Calculated properties

MgAl2SiN4 in I-42m was studied in Boltzmann equation in r2SCAN, where its proportion of κ_L due to wave-like phonon tunnelling at 300 K (Boltzmann equation, r2SCAN) equals 0.15 %, its κ_L,max/κ_L,min at 300 K (r2SCAN, BTE) equals 1.06, its κ_lat along the lowest-conductivity axis (T = 300 K, BTE, r²SCAN) equals 118.72 W m-1 K-1, its mean fractional phonon linewidth at T = 300 K from r²SCAN Boltzmann transport calculations equals 0.23 % and its isotropic average of the lattice thermal conductivity at 300 K at the r2SCAN level equals 123.3 W m-1 K-1. Within Boltzmann equation in r2SCAN, barium dititanate in C2 is found to have a proportion of κ_L due to wave-like phonon tunnelling at 300 K (Boltzmann equation, r2SCAN) of 26.49 %, a lattice thermal conductivity anisotropy κ_max/κ_min at 300 K (r2SCAN) of 1.26, a smallest principal value of the lattice thermal conductivity tensor at 300 K calculated with the r²SCAN functional of 2.32 W m-1 K-1, an average frequency-normalised phonon broadening at 300 K at the r2SCAN level of 3.6 % and a mean κ_lat at T = 300 K obtained by solving the phonon Boltzmann equation with r2SCAN force constants of 2.66 W m-1 K-1. In experiments on BaTi2O5 (C2), the thermal conductivity is 0.0302 W/(cm K) (328.3 K). Ac3BiO7 in Cmcm was studied in Boltzmann equation in r2SCAN, where its proportion of κ_L due to wave-like phonon tunnelling at 300 K (Boltzmann equation, r2SCAN) equals 14.39 %, its lattice thermal conductivity anisotropy κ_max/κ_min at 300 K (r2SCAN) equals 1.99, its smallest principal value of the lattice thermal conductivity tensor at 300 K calculated with the r²SCAN functional equals 1.87 W m-1 K-1, its average frequency-normalised phonon broadening at 300 K at the r2SCAN level equals 4.4 % and its mean κ_lat at T = 300 K obtained by solving the phonon Boltzmann equation with r2SCAN force constants equals 2.76 W m-1 K-1. Cd2Zn2Te3S in C2 was studied in Boltzmann equation in r2SCAN+rVV10, where its proportion of κ_L due to wave-like phonon tunnelling at 300 K (Boltzmann equation, r2SCAN) equals 1.41 %, its κ_L,max/κ_L,min at 300 K (r2SCAN, BTE) equals 1.09, its κ_lat along the lowest-conductivity axis (T = 300 K, BTE, r²SCAN) equals 4.48 W m-1 K-1, its mean fractional phonon linewidth at T = 300 K from r²SCAN Boltzmann transport calculations equals 1.38 % and its mean κ_lat at T = 300 K obtained by solving the phonon Boltzmann equation with r2SCAN force constants equals 4.69 W m-1 K-1. Ca2HfO4 in Pbam was studied in Boltzmann equation in r2SCAN, where its proportion of κ_L due to wave-like phonon tunnelling at 300 K (Boltzmann equation, r2SCAN) equals 4.24 %, its κ_L,max/κ_L,min at 300 K (r2SCAN, BTE) equals 2.43, its κ_lat along the lowest-conductivity axis (T = 300 K, BTE, r²SCAN) equals 6.10 W m-1 K-1, its mean fractional phonon linewidth at T = 300 K from r²SCAN Boltzmann transport calculations equals 1.88 % and its isotropic average of the lattice thermal conductivity at 300 K at the r2SCAN level equals 9.2 W m-1 K-1. MgCdTe2 in P-4m2 was studied in Boltzmann equation in r2SCAN+rVV10, where its proportion of κ_L due to wave-like phonon tunnelling at 300 K (Boltzmann equation, r2SCAN) equals 0.90 %, its κ_L,max/κ_L,min at 300 K (r2SCAN, BTE) equals 1.14, its κ_lat along the lowest-conductivity axis (T = 300 K, BTE, r²SCAN) equals 4.85 W m-1 K-1, its mean fractional phonon linewidth at T = 300 K from r²SCAN Boltzmann transport calculations equals 1.33 % and its mean κ_lat at T = 300 K obtained by solving the phonon Boltzmann equation with r2SCAN force constants equals 5.29 W m-1 K-1. Within Boltzmann equation in r2SCAN+rVV10, CuGa5Te8 in P-42m is found to have a proportion of κ_L due to wave-like phonon tunnelling at 300 K (Boltzmann equation, r2SCAN) of 1.91 %, a κ_L,max/κ_L,min at 300 K (r2SCAN, BTE) of 1.30, a κ_lat along the lowest-conductivity axis (T = 300 K, BTE, r²SCAN) of 3.94 W m-1 K-1, a mean fractional phonon linewidth at T = 300 K from r²SCAN Boltzmann transport calculations of 1.23 % and a mean κ_lat at T = 300 K obtained by solving the phonon Boltzmann equation with r2SCAN force constants of 4.71 W m-1 K-1. Ca2PF in Pmmn was studied in Boltzmann equation in r2SCAN, where its proportion of κ_L due to wave-like phonon tunnelling at 300 K (Boltzmann equation, r2SCAN) equals 4.20 %, its κ_L,max/κ_L,min at 300 K (r2SCAN, BTE) equals 1.51, its κ_lat along the lowest-conductivity axis (T = 300 K, BTE, r²SCAN) equals 5.34 W m-1 K-1, its mean fractional phonon linewidth at T = 300 K from r²SCAN Boltzmann transport calculations equals 1.54 % and its isotropic average of the lattice thermal conductivity at 300 K at the r2SCAN level equals 6.7 W m-1 K-1. Within Boltzmann equation in r2SCAN, thorutite (thorium titanate) is found to have a proportion of κ_L due to wave-like phonon tunnelling at 300 K (Boltzmann equation, r2SCAN) of 15.20 %, a κ_L,max/κ_L,min at 300 K (r2SCAN, BTE) of 1.96, a κ_lat along the lowest-conductivity axis (T = 300 K, BTE, r²SCAN) of 2.44 W m-1 K-1, a mean fractional phonon linewidth at T = 300 K from r²SCAN Boltzmann transport calculations of 6.50 %, a mean κ_lat at T = 300 K obtained by solving the phonon Boltzmann equation with r2SCAN force constants of 3.64 W m-1 K-1 and an average lattice thermal conductivity at 300 K for a grain size of 20 nm (r2SCAN) of 2.13 W m-1 K-1. Sc6MoO12 in R-3 was studied in Boltzmann equation in r2SCAN, where its proportion of κ_L due to wave-like phonon tunnelling at 300 K (Boltzmann equation, r2SCAN) equals 19.16 %, its κ_L,max/κ_L,min at 300 K (r2SCAN, BTE) equals 1.34, its κ_lat along the lowest-conductivity axis (T = 300 K, BTE, r²SCAN) equals 4.32 W m-1 K-1, its mean fractional phonon linewidth at T = 300 K from r²SCAN Boltzmann transport calculations equals 3.35 % and its isotropic average of the lattice thermal conductivity at 300 K at the r2SCAN level equals 4.8 W m-1 K-1. stannite Cu2ZnSiTe4 was studied in Boltzmann equation in r2SCAN, where its proportion of κ_L due to wave-like phonon tunnelling at 300 K (Boltzmann equation, r2SCAN) equals 1.37 %, its κ_L,max/κ_L,min at 300 K (r2SCAN, BTE) equals 1.27, its κ_lat along the lowest-conductivity axis (T = 300 K, BTE, r²SCAN) equals 7.32 W m-1 K-1, its mean fractional phonon linewidth at T = 300 K from r²SCAN Boltzmann transport calculations equals 1.03 % and its isotropic average of the lattice thermal conductivity at 300 K at the r2SCAN level equals 8.63 W m-1 K-1. Within Boltzmann equation in r2SCAN, Al2Si2O7 in C2/c is found to have a proportion of κ_L due to wave-like phonon tunnelling at 300 K (Boltzmann equation, r2SCAN) of 2.49 %, a κ_L,max/κ_L,min at 300 K (r2SCAN, BTE) of 1.20, a κ_lat along the lowest-conductivity axis (T = 300 K, BTE, r²SCAN) of 20.09 W m-1 K-1, a mean fractional phonon linewidth at T = 300 K from r²SCAN Boltzmann transport calculations of 0.74 % and a mean κ_lat at T = 300 K obtained by solving the phonon Boltzmann equation with r2SCAN force constants of 21.81 W m-1 K-1.